With rigid-ion Morse (force field), we obtain for scandium orthoaluminate in R3c an isotropic shear modulus μ (Hill approximation) of 106.2 GPa, an E_VRH of 272.8 GPa, a stiffness matrix element C11 of 408.1 GPa, a stiffness matrix element C12 of 170.7 GPa, a stiffness matrix element C13 of 119.4 GPa and a stiffness matrix element C33 of 302.4 GPa. In the lab, ScAlO3 (perovskite, Pnma) shows a shear modulus of 140 GPa (isotropic aggregate).
With PET-MAD-S 1.6 (machine-learned potential), we obtain for PbSi2N4 in R3m an isotropic shear modulus μ (Hill approximation) of 106.7 GPa, an E_VRH of 262.6 GPa, a stiffness matrix element C11 of 391.8 GPa, a stiffness matrix element C12 of 126.8 GPa, a stiffness matrix element C13 of 57.87 GPa and a stiffness matrix element C33 of 251.4 GPa.
With GFN1-xTB (tight binding), we obtain for In4AsN3 in P-43m an isotropic shear modulus μ (Hill approximation) of 15.76 GPa, an E_VRH of 43.97 GPa, a stiffness matrix element C11 of 92.64 GPa, a stiffness matrix element C12 of 58.22 GPa, a stiffness matrix element C44 of 14.86 GPa and a Poisson's ratio (Voigt–Reuss–Hill average) of 0.395.
With DFT (PBE), we obtain for In4Sb3As in P-43m (remark: doubtful) an isotropic shear modulus μ (Hill approximation) of 13.50 GPa, an E_VRH of 36.31 GPa, a stiffness matrix element C11 of 52.65 GPa, a stiffness matrix element C12 of 31.97 GPa, a stiffness matrix element C44 of 16.15 GPa and a Poisson's ratio (Voigt–Reuss–Hill average) of 0.344.
Calculations on RhCuAl4 in I422 with PET-MAD-S 1.6 (machine-learned potential) yield an isotropic shear modulus μ (Hill approximation) of 18.33 GPa, an E_VRH of 52.16 GPa, a stiffness matrix element C11 of 139.6 GPa, a stiffness matrix element C12 of 133.4 GPa, a stiffness matrix element C13 of 82.94 GPa and a stiffness matrix element C33 of 143.3 GPa.
With DFT (PBE), we obtain for Al2PSb in Cm an isotropic shear modulus μ (Hill approximation) of 35.68 GPa and an E_VRH of 89.64 GPa.
With EAM (force field), we obtain for Fe2CoNi in Pmmm an isotropic shear modulus μ (Hill approximation) of 46.20 GPa, an E_VRH of 124.9 GPa, a Poisson's ratio (Voigt–Reuss–Hill average) of 0.352, a longitudinal acoustic velocity (polycrystalline average) of 4.911 km/s, a polycrystalline transverse sound velocity of 2.349 km/s and a Debye temperature from elastic constants of 349.8 K.
With SevenNet-0+D3(BJ) (machine-learned potential), we obtain for Bi4S3Se3 in C2/m an isotropic shear modulus μ (Hill approximation) of 15.36 GPa, an E_VRH of 41.20 GPa and a Poisson's ratio (Voigt–Reuss–Hill average) of 0.341.